Computed values

When the etch step (*Si)3SiH + HF(g) → (*Si)2SiHF + *SiH (HF breaking the Si-Si back bond) on Si(111) with one H on each top Si atom (1.15 nm² cell) is calculated with transition-state theory on r²SCAN+rVV10 (remark: this method missed its lab check on barriers), the base-10 logarithm of the forward rate per unoccupied site in s⁻¹, from the gas at 1 Torr, 25 °C is -23.6, the base-10 logarithm of the forward rate per unoccupied site in s⁻¹, from the gas at 1 Torr, 250 °C is -12.1, the base-10 logarithm of the forward rate per unoccupied site in s⁻¹, from the gas at 1 Torr, 600 °C is -5.8 and the log10 of the rate coefficient in s⁻¹ for crossing the activation barrier from the adsorbed state, 25 °C is -16.8.